1. monoclinic ZrO2 (P21/c), Ti dopant on a Zr site next to the O vacancy, charge 0, spin 1, on the O site with 3 Zr at a mean 2.09 Å, about C1 symmetry, nucleus: Zr with 6 O at 2.03 to 2.26 Å, 3.39 Å from the atom with the most spin: HSE06 hybrid DFT (remark: hardly checked against measurements for such a metal; the isotropic part is numerically unsure by about 3 MHz; the isotropic part lacks core polarization) ⁹¹Zr Fermi contact term A_iso -9.93 MHz
2. Ru (P63/mmc), Al-F complex (substitutional Al and off-center substitutional F on two Ru sites), 96-site cell, d_pair = 1.83 Å, site-to-site distance 2.71 Å, 3 host neighbors in common, CN(F–Ru) = 4: r2SCAN meta-GGA (remark: this method missed its lab check on indium's pairs in Cu and Ag; may include binding to the vacancy beside F; the interaction reaches far, so further shells and periodic images may matter) pair binding energy (positive when binding is favorable) 0.706 eV
3. acac* + CH3CH2OH* → Hacac* + CH3CH2O* on Pt(111), Hacac: acetylacetone (enol), acac: acetylacetonate: rev-vdW-DF2 (remark: this method missed its lab check) activation barrier with respect to the separately adsorbed reactants 0.19 eV
4. Mg diffusion along the Σ19 (331)[1-10] symmetric tilt grain boundary in fcc Al: RPBE (remark: the same calculation in r2SCAN missed its lab check) solute segregation energy from the preferred site in bulk aluminum (negative for binding) -0.23 eV
5. (-111) surface of monoclinic HfO2, hydroxylated with 2.3 terminal and 2.3 bridging OH per nm², reaction O-H* + SiH(NMe2)3 → O-SiH(NMe2)2* + HNMe2 (first ligand exchange), 1.31 nm² supercell: RPBE//r2SCAN+rVV10 (remark: r2SCAN+rVV10 missed its lab check on barriers; a higher saddle may lie on the way) forward barrier, largest rise from a minimum to a saddle point 1.17 eV, transition-state energy relative to the separated reactants 1.98 eV
6. Si–O bond scission by H3PO4(aq) in the SiF3-OB(OH)2 cluster model of borosilicate glass, plus 3 explicit H2O, etchant conc. 1 M, proceeding associatively: ωB97M-V/SMD//B3LYP-D4 (remark: this method missed its lab check) ΔG of the product complex vs. separated reactants (25 °C) 7.2 kJ mol⁻¹
7. the reaction CH3CH2I* → CH3CHI* + H* on Ir(111) precovered with 1.9 (Cp) per nm², 1.61 nm² cell: optB88-vdW//rev-vdW-DF2 (remark: the same calculation in rev-vdW-DF2 missed its lab check on clean surfaces' barriers; the layer has a lower arrangement that the search missed; any barrier to entering the layer is left out; further bonds break past the saddle) transition-state energy relative to the gas-phase reactant 0.12 eV
8. symmetrical tilt grain boundary (20-25)[1-210] in hcp titanium: r2SCAN meta-GGA (remark: not checked against measurements; r2SCAN puts another bulk phase lower; may depend on the cell's size) separation energy per unit area with respect to the crystal's relaxed free surfaces 3.50 J m-2
9. intermediate of the gas-phase ligand exchange Zr(N(CH3)2)4 + AlH3 → ZrH(N(CH3)2)3 + AlH2(N(CH3)2), spin singlet, original and newly formed bonds coexisting: PBE0-D3(BJ)//ωB97X-D3(BJ) (remark: not checked against measurements) enthalpy minus the summed enthalpies of the isolated reactants, all at 298 K -169.7 kJ mol⁻¹
10. β-Ga2O3, Mo dopant on a Ga site, charge 0, spin 3/2, on the Ga site with 6 O at a mean 2.00 Å, about Cs symmetry, nucleus: Ga with 4 O at 1.82 to 1.86 Å, 3.4 Å from the atom with the most spin, mean of 2 alike: DD-PBE0 on HSE06 geometries (remark: the isotropic part lacks core polarization) isotropic hf interaction constant a of ⁶⁹Ga 17.5 MHz, anisotropic part (A∥ − a_iso)/2 of the ⁶⁹Ga hyperfine interaction 0.92 MHz
11. reaction Al(Me-amd)* → Al* + Me-amd* on Al-terminated Ni2Al3(10-11), Me-amd: N,N'-dimethylacetamidinate: harmonic transition-state theory on r2SCAN+rVV10//rev-vdW-DF2 (remark: the same calculation in rev-vdW-DF2 missed its lab check on barriers) log10(kf/s⁻¹) at 200 °C 4.8, log10(kf/s⁻¹) at 300 °C 6.3, log10(kf/s⁻¹) at 400 °C 7.4, log10 of the reverse reaction rate per site in s⁻¹ at unit coverages and 300 °C 0.8
12. reaction HCl* → Cl* + H* on Al/Cu-terminated θ-CuAl2(101): rev-vdW-DF2 (remark: not checked against measurements) reaction energy with each species adsorbed separately -1.54 eV
13. first transition state in the aqueous cleavage of the Ti-N bond of Ti(OOH)(OH)2-NHTi(OH)3 (a cluster model of titanium nitride in peroxide) by HF with H3O⁺, 3 further explicit waters, etchant at 1 mol/L, its parts already together, a path on which the metal first binds the new group; at this point: Ti-F forms: ωB97M-V/SMD//B3LYP-D4 Wiberg bond order (WBO) of the titanium–nitrogen bond to the leaving group 0.63, q_IAO(central Ti) 1.50 e, IAO charge on the leaving N -0.93 e, Wiberg bond order of the Ti–F bond being formed 0.04
14. amorphous SiO2 with a surface OH density of 4.1 nm⁻², band of the symmetric Mo-Cl stretch of Cl bonded to Mo (one mode per cell) at the reacting site after the step O-H* + O-MoOCl3* → (O)2MoOCl2* + HCl (earlier: MoOCl4 binds at O-H and loses Cl as HCl), cell area 1.5 nm²: r2SCAN+rVV10 (remark: such values missed their lab check in r2SCAN+rVV10; one small patch, and a learned potential made the glass; the product may have lower forms; less sure, as it couples to atoms that were held) vibrational frequency in the harmonic approximation 395 cm⁻¹, ω_harm (D in place of H) 396 cm⁻¹
15. WC-type TaN, Co dopant on a Ta site next to the Ta vacancy, in the lowest-energy configuration along its migration path: RPBE (remark: not checked against measurements) solute local moment 1.7 μ_B, defect-induced change in total magnetic moment 2.4 μ_B
16. surface Rh(CH2CHCH2)(CH2CHCH) splitting into Rh(CH2CHCH2) and CH2CHCH, all adsorbed, on Al/Rh-terminated RhAl(110) precovered with 3.0 I per nm², surface cell area 1.01 nm²: harmonic transition-state theory on rev-vdW-DF2 (remark: this method missed its lab check on clean surfaces' barriers; the barrier may be too high, as the path starts above the reactants' lowest state; the saddle has no imaginary mode on a rigid slab; the barrier may be too low, as DFT didn't follow the whole path) log10(kf/s⁻¹) at 200 °C -2.5, log10(kf/s⁻¹) at 300 °C 0.2, log10(kf/s⁻¹) at 400 °C 2.1, log10 of the reverse reaction rate per site in s⁻¹ at unit coverages and 300 °C 1.5
17. decomposition of adsorbed Zn(C2H5)2 to adsorbed Zn(C2H5) and C2H5 over the molybdenum (110) surface with 3.6 preadsorbed C2H5 per square nanometer, surface cell area 1.12 nm²: harmonic transition-state theory on RPBE//rev-vdW-DF2 (remark: the layer rearranges into a higher form than its reference, and a lower one may exist; may be too fast, as any rise to the separated fragments isn't counted) common logarithm of the reaction probability per surface collision from the gas phase at 300 °C, layer blocking not included -7.0
18. second transition state in the aqueous oxidation of the Si-C bond of Si(OSiH3)2(OH)-CH3 (a cluster model of a low-k organosilicate) by H2SO5, 3 further explicit waters, etchant at 1 mol/L, its parts already together, multistep oxidation; at this point: C-O forms, Si-C breaks, O-O breaks and 2 H transfers: ωB97M-V/SMD//B3LYP-D4 (remark: probably too high, as this functional overestimates saddles with a long O-O bond) Wiberg bond order (WBO) of the silicon–carbon bond to the leaving group 0.53, q_IAO(central Si) 1.81 e, IAO charge on the leaving C -0.77 e
19. K/Ta co-doped perovskite BaTiO3 (4 K_Ba + 4 Ta_Ti per 8 f.u.), single SQS, unstressed, space group Cc (No. 9), a ≤ b ≤ c (pseudocubic), single-domain, T = 0 K, strain held fixed: r2SCAN+rVV10 with PBEsol's Born charges and ε∞ (remark: this method missed its lab check; the cell is polar, so this may be a frozen ferroelectric's response) static relative permittivity εr (lowest principal value) 64.5, principal static dielectric constant ε2 (ε1 ≤ ε2 ≤ ε3) 70.1, max. principal static k-value 104
20. short-circuit capacitor model of (001) ZrO2 in the monoclinic P21/c structure, contacted on both sides by TaN(111) with Ta termination, 8 cation planes thick, clamped to the polar phase's lattice, twofold axis a along the polar phase's long axis, rock-salt TaN strained to fit the film, abrupt single-domain model: PBEsol with a finer k-mesh on r2SCAN+rVV10 geometries (remark: not checked against measurements; an electrode reconstructed in the reference capacitor) excess energy over the otherwise identical capacitor with a polar film -35 meV per formula unit
21. zinc-blende ZnS (F-43m), interstitial Ag, with the pure elements as reservoirs: r2SCAN with HSE06 band edges (remark: a lower state may be missing; not checked against measurements) defect formation energy with EF halfway between the VBM and CBM 2.37 eV, stable charge state q at midgap EF 1 e
22. single bismuth atom on the (0001) face of osmium: transition-state theory on PBEsol with r2SCAN+rVV10's prefactor (remark: the same calculation in r2SCAN+rVV10 missed its lab check on barriers; only a scale, as the barrier is under 3 kT) adatom hop rate per path along the easy diffusion direction at 400 °C 9.8e+10 s⁻¹
23. hexagonal La2O3, Ni dopant on a La site, charge -1, spin 1, about C3v symmetry, nucleus: Ni with 4 O at 2.00 to 2.03 Å, part of the defect and with the most spin: HSE06 hybrid DFT (remark: transition-metal guests' couplings missed their lab check; much of the isotropic part may be the PAW potential's error; the orbital term is left out, and may be large) ⁶¹Ni A-tensor principal value (smallest in magnitude) 48.1 MHz, nickel-61 hyperfine interaction tensor eigenvalue of second-largest magnitude 48.1 MHz, ⁶¹Ni principal hyperfine coupling constant (largest in magnitude) 51.2 MHz, core-electron contribution to the isotropic hyperfine constant A_iso of nickel-61 87.3 MHz
24. NH2/H-terminated Si(100)-(2×1) (one of each per dimer, all NH2 on the same side of the dimer row), band of the wag of NH2 bonded to Si (mixed with the bend of SiH bonded to three Si; the higher in wavenumber of 2 such; one mode per cell) at the reacting site after the step N-H* + SiMe3(NMe2) → N-SiMe3* + HNMe2, cell area 1.2 nm²: r2SCAN+rVV10 (remark: the product may have lower forms) weight of the assigned motion in the band 46 %
25. gallium arsenide (GaAs), Fe interstitial, net magnetization 4 μB (q = +2), 3 μB (q = +1), metastable geometry for q = +1: HISS (remark: such values missed their lab check) vertical luminescence energy for conduction-band electron capture, initial defect charge +2 1.14 eV, optical ionization energy (vertical) for electron detrapping from charge +1 1.45 eV, photon energy of vertical emission on hole capture at charge +1, if radiative 0.27 eV, vertical photoionisation energy for hole release from charge state +2 0.58 eV
26. indium zinc oxide (amorphous, 5 In per 1 Zn), O atom (bonded to 2 In and 1 Zn; 2.96 Å from the defect) at interstitial H (charge +1; as a hydroxyl; nearest metals In at 2.5 Å, In at 2.6 Å, In at 2.7 Å, In at 2.8 Å and Zn at 2.9 Å): HSE06 on r2SCAN geometries (remark: such values missed their lab check; a learned potential made the glass) electric quadrupole coupling constant C_Q of the O-17 nucleus -4.16 MHz
27. the gas-phase ligand exchange Rh(EtCp)(CO)2 + Al(CH3)3 → Rh(CH3)(CO)2 + Al(EtCp)(CH3)2: PBE0-D3(BJ)//ωB97X-D3(BJ) (remark: not checked against measurements; one step's saddle wasn't found in DFT) TS enthalpy at 298 K relative to separated reactants (singlet pathway, step 1 of 2) 79.5 kJ mol⁻¹
28. Si-site vacancy in the interface region of SiO2 on a 4H-SiC(11-20) substrate, 0.7 Å from interface 1 inside the 4H-SiC, coordinated by 3 C and 1 O: TASK (remark: one site in one model; one charge is only metastable; not converged with the cell's size; the same calculation in HSE06 missed its lab check) trap energy ET − EV for the -3/-4 transition, with EV of 4H-SiC 3.56 eV
29. polar Pca2₁ phase of Hf0.5Zr0.5O2 with 12.5 cat.% Sc and compensating vacancies on 3.12% of O sites, (111) film, -2% biaxial strain, Hf14Zr14Sc4O62 SQS cell, homogeneous polarization switching via the tetragonal phase: HSE06 on r2SCAN+rVV10 geometries (remark: the polar phase is strongly distorted) calculated electronic band gap (at the transition state) 5.3 eV
30. atomic Si on the stepped Rh(211) surface, 1.4 Si atoms/nm², most stable site: rev-vdW-DF2 (remark: this method missed its lab check on pure metals) E_ads of Si vs. bulk Si, negative if exothermic -2.23 eV
31. ZrI2(ads) → ZrI(ads) + I(ads) on Al-terminated D023-ZrAl3(110): harmonic transition-state theory on optB88-vdW//rev-vdW-DF2 (remark: the same calculation in rev-vdW-DF2 missed its lab check on barriers) log10(kf/s⁻¹) at 200 °C 5.9, log10(kf/s⁻¹) at 300 °C 7.0, log10(kf/s⁻¹) at 400 °C 7.7, log10 of the reverse reaction rate per site in s⁻¹ at unit coverages and 300 °C 8.0
32. interstitially incorporated Zn in amorphous Na2Si2O5, EF halfway between the valence and conduction band edges: HSE06 on r2SCAN geometries (remark: not checked against measurements; a learned potential made the glass) most stable charge state 2 e